Simulation summary

Within TASK, an O vacancy near the interface of orthorhombic Hf0.5Zr0.5O2(100) on amorphous Al2O3 (0.0 Å into the amorphous Al2O3 from interface 1, at a site bonded to 2 Al + 1 Hf + 1 Zr) (remark: one site in one model; a lower structure may be missing; the same calculation in HSE06 missed its lab check) is found to have an effective correlation energy U (charge +1) of 0.22 eV.

a regular Si atom (as a self-trapping site) near the interface of monoclinic HfO2(001) on amorphous SiO2 (distance to interface 1 = 0.6 Å, in a-SiO₂, O coordination number 4) was studied in TASK (remark: one site in one model; includes a wider rearrangement of the stack; the carrier is trapped on other atoms nearby; the same calculation in HSE06 missed its lab check), where its effective correlation energy U (charge -1) equals -0.80 eV.

O vacancy in the vicinity of the a-SiO₂/a-ZrO₂ interface (0.3 Å from interface 1 in a-ZrO₂, coordinated by 1 Si and 1 Zr) was studied in HSE06 (remark: one site in one model; a lower structure may be missing; this method missed its lab check), where its effective correlation energy U (charge +1) equals -1.65 eV.

Within r²SCAN, the O-site N dopant in amorphous InGaZnO (In/Ga/Zn = 2/1/1) (O site, first coordination shell in the undefected structure: 3 In at 2.02, 2.06, 2.12 Å) (remark: a learned potential made the glass; not checked against measurements, and a related check on crystals missed; a single hole may be bound too weakly; one site in one model) is found to have an effective correlation energy U of -0.18 eV.

oxygen vacancy near the a-SiO₂/a-InGaZnO₄ interface (model 2) (distance to interface 2 = 5.7 Å, in a-SiO₂, Si coordination number 2) was studied in r²SCAN (remark: one site in one model; not converged with the cell's size; the same calculation in HSE06 missed its lab check), where its effective correlation energy U (charge +1) equals -0.11 eV.

Within HSE06, an O vacancy near the interface of Al2O3 on Si(001) (4.3 Å into the amorphous Al2O3 from interface 1, the upper (001) face of Si against Al2O3, at a site bonded to 3 Al) (remark: one site in one model; includes a wider rearrangement of the stack; not converged with the cell's size; an unsure charge correction; a lower structure may be missing; this method missed its lab check) is found to have an effective correlation energy U (charge +1) of -1.15 eV.

Within HISS, a missing oxygen atom near the interface of o-Hf₀.₅Zr₀.₅O₂(100) on a-SiO₂ (3.0 Å into orthorhombic Hf₀.₅Zr₀.₅O₂ from interface 1, site bonded to 2 Hf + 2 Zr) (remark: one site in one model; the same calculation in HSE06 missed its lab check) is found to have an effective correlation energy U (charge 0) of 0.96 eV and an effective correlation energy U (charge -1) of 0.27 eV.

Within r²SCAN, an interstitial O2 molecule in amorphous In-Ga-Zn oxide (In:Ga:Zn = 4:2:3) (at a site beside a void where it rests at charge 0 as a triplet O2 molecule, with O bonded to no metal, and O bonded to In at 2.58 Å) (remark: a learned potential made the glass; not checked against measurements, and a related check on crystals missed; one site in one model) is found to have an effective correlation energy U of 0.18 eV.

Within TASK, interstitial H near the interface of SiO2 on the polar faces of 4H-SiC (1.5 Å into the amorphous SiO2 from interface 2, the C face, (000-1), of 4H-SiC against SiO2, bonded to 2 O at charge +1, bonded to 1 O at charge -1) (remark: one site in one model; includes a wider rearrangement of the stack; the H stays a proton, with its electrons on the stack's own atoms; not converged with the cell's size; its depth differs with its charge; the same calculation in HSE06 missed its lab check) is found to have an effective correlation energy U (charge 0) of -0.76 eV.

Within HSE06, the O-site N dopant in low-density a-InGaZnO₄ (5.24 g/cc) (threefold O site in the pristine host, with Ga at 1.83 Å, Zn at 1.98 Å and In at 2.05 Å) (remark: a learned potential made the glass; not checked against measurements, and a related check on crystals missed; a single hole may be bound too weakly; one site in one model) is found to have an effective correlation energy U of 0.99 eV.

a molecule of O₂ occupying an interstice in an amorphous oxide of In and Ga in the atomic ratio 1:1 (cavity-adjacent position occupied in the 0 charge state by spin-triplet O₂, both O atoms uncoordinated by metal) was studied in HSE06 (remark: a learned potential made the glass; not checked against measurements, and a related check on crystals missed; one site in one model; includes a lasting rearrangement of the glass), where its effective correlation energy U equals -0.77 eV.

Within DD-PBE0, the O-site N dopant in amorphous InGaZnO (In/Ga/Zn = 1/2/1) (threefold O site in the pristine host, with Ga at 1.85 Å, Zn at 1.94 Å and In at 2.27 Å) (remark: a learned potential made the glass; not checked against measurements, and a related check on crystals missed; a single hole may be bound too weakly; one site in one model) is found to have an effective correlation energy U of 1.06 eV.

the N_O defect in a-Ga-Zn-O (Ga/Zn = 2/1) (O site, first coordination shell in the undefected structure: 3 Ga at 1.86, 1.92, 2.02 Å) was studied in HSE06 (relaxed in HSE06) (remark: a learned potential made the glass; not checked against measurements, and a related check on crystals missed; one site in one model; includes a lasting rearrangement of the glass), where its effective correlation energy U equals 0.11 eV.

the N_O defect in a-In-Zn-O (In/Zn = 1/2) (at an O site with original In–O bond lengths of 2.11, 2.13, 2.26 and 2.32 Å) was studied in HSE06 (remark: a learned potential made the glass; not checked against measurements, and a related check on crystals missed; a single hole may be bound too weakly; one site in one model; includes a lasting rearrangement of the glass), where its effective correlation energy U equals -1.25 eV.

Within HSE06, V_O near the Si₄O₅N₂/Si(001) interface (distance to interface 1 = 0.6 Å, in a-Si₄O₅N₂, Si coordination number 2) (remark: one site in one model; this method missed its lab check) is found to have an effective correlation energy U (charge +1) of -0.53 eV, an effective correlation energy U (charge 0) of 2.24 eV and an effective correlation energy U (charge -1) of 0.32 eV.

Within HSE06, the N_O defect in a-In-Ga-O (In/Ga = 3/1) (O site, d(Ga–O) = 1.84, 1.88 Å and d(In–O) = 2.18 Å in the defect-free cell) (remark: a learned potential made the glass; not checked against measurements, and a related check on crystals missed; a single hole may be bound too weakly; one site in one model) is found to have an effective correlation energy U of -0.29 eV.

oxygen vacancy near the interface of (0001)-oriented Al₀.₂₅Ga₀.₇₅N with Al₂O₃ (N-face (0001̄) Al₀.₂₅Ga₀.₇₅N/a-Al₂O₃ interface 2, site 2.9 Å into the Al₂O₃, bonded to 3 Al) was studied in TASK (remark: one site in one model; includes a wider rearrangement of the stack; a lower structure may be missing; the same calculation in HSE06 missed its lab check), where its effective correlation energy U (charge +1) equals -0.57 eV.

an intact O₂ molecule in the interstitial space of amorphous In–Ga–Zn oxide (In/Ga/Zn = 2/1/2) (at a site next to a void, relaxing in charge state 0 to triplet O₂ with one O–Zn bond of 2.36 Å and the other O not bonded to any metal) was studied in HSE06 (relaxed in HSE06) (remark: a learned potential made the glass; not checked against measurements, and a related check on crystals missed; one site in one model), where its effective correlation energy U equals 0.19 eV.

an O vacancy near the interface of amorphous ZrO2 on amorphous Al2O3 (5.2 Å into the amorphous Al2O3 from interface 2, at a site bonded to 3 Al) was studied in HISS (remark: one site in one model; a lower structure may be missing; the same calculation in HSE06 missed its lab check), where its effective correlation energy U (charge +1) equals -0.45 eV.

Within HSE06, a +2 charged peroxide defect (self-trapped holes) in amorphous indium gallium zinc oxide (In:Ga:Zn = 3:1:2) (on atoms within a few Å of an O site at the top of the valence band, originally bonded to Ga at 1.86 Å, Zn at 1.98 Å, Zn at 2.16 Å, In at 2.21 Å) (remark: a learned potential made the glass; not checked against measurements, and a related check on crystals missed; a single hole may be bound too weakly; one site in one model) is found to have an effective correlation energy U of -0.33 eV.

Within TASK, a Si dangling bond back-bonded to three N atoms near the interface of Si₃N₄ on the polar faces of GaN (1.0 Å inside the a-Si₃N₄ layer, measured from interface 2 with the N-face (0001̄) of GaN) (remark: one site in one model; the same calculation in HSE06 missed its lab check) is found to have an effective correlation energy U (charge 0) of 0.44 eV.

Within DD-PBE0, interstitial O in a non-crystalline In-Ga-Zn mixed oxide (In:Ga:Zn = 1:1:4 by moles of metal) (at a site where it rests at charge 0 as a peroxide ion, with O bonded to Zn at 1.94 Å, Zn at 1.94 Å, In at 2.54 Å, and O bonded to In at 2.12 Å, Zn at 2.21 Å) (remark: a learned potential made the glass; not checked against measurements, and a related check on crystals missed; a single hole may be bound too weakly; one site in one model; a lower form of another sort isn't counted) is found to have an effective correlation energy U of -0.98 eV.

a near-interface H interstitial at coherently strained Al₀.₂₅Ga₀.₇₅N on GaN(0001) (5.2 Å into the Al0.25Ga0.75N from interface 2, the N face, (000-1), of GaN against Al0.25Ga0.75N, bonded to 1 Ga + 1 N at charge +1, bonded to 3 Ga at charge -1) was studied in TASK (remark: one site in one model; the same calculation in HSE06 missed its lab check), where its effective correlation energy U (charge 0) equals -1.94 eV.

interstitial O in amorphous Ga2O3 (at a site where it rests at charge 0 as a peroxide ion, with O bonded to Ga at 1.93 Å, Ga at 1.95 Å, and O bonded to Ga at 1.93 Å) was studied in DD-PBE0 (remark: a learned potential made the glass; not checked against measurements, and a related check on crystals missed; a single hole may be bound too weakly; one site in one model), where its effective correlation energy U equals -0.40 eV.